With HSE06 on r²SCAN geometries, we obtain for an O atom (bonded to 1 In, 2 Ga and 1 Zn; 3.94 Å from the defect) at interstitial H (charge -1; as a hydroxyl; nearest metals Zn at 2.6 Å, In at 2.6 Å, In at 2.7 Å, Ga at 3.0 Å and In at 3.4 Å) in amorphous InGaZnO4 (cooled at 270 K/ps) (remark: such values missed their lab check; a learned potential made the glass; metals trap two of the electrons, and in HSE06 such forms are almost never as stable as charge +1) a quadrupole coupling C_Q of ¹⁷O of 3.49 MHz.